Within r2SCAN, Sc3FeC4 (Immm) is found to have a formation enthalpy of -0.5 eV per atom.

Within Boltzmann equation in r2SCAN, with In's mass set to 183.8, yttrium indium oxide (YInO3) (P6_3cm, hexagonal) (temperature: 300, mass of: In, mass: 183.8) is found to have a κl,avg (300 K, BTE, r2SCAN, mass of one element modified) of 12.46 W/(m·K), a largest principal value of the r2SCAN BTE lattice thermal conductivity tensor at 300 K with the mass of one element artificially altered of 12.60 W/(m·K), a r2SCAN BTE phonon thermal conductivity κph in the direction of poorest heat conduction at 300 K, with one element assigned a different mass of 12.18 W/(m·K), a ratio of maximum to minimum directional lattice thermal conductivity at 300 K from the Boltzmann transport equation with r2SCAN and an altered atomic mass for one element of 1.03, an orientationally averaged lattice thermal conductivity κl at 300 K with monoisotopic elements and mass substitution on one species (Peierls–Boltzmann equation, r2SCAN) of 12.57 W/(m·K) and an average phonon linewidth-to-frequency ratio at 300 K from the r2SCAN Boltzmann transport equation with the mass of one element modified of 1.85 %.

In6MoO12 (R-3) was studied in phonons at Γ and the response to a field (r2SCAN), where its total (electronic + ionic) dielectric constant passed to AMSET equals 73.5 and its ħω_po equals 58 meV.

Within r2SCANh, of the electrons alone, at long wavelengths, Ba2WO5 (Pnma, orthorhombic) is found to have a n_max − n_min of 0.073 and a refractive index (RI) of 2.011.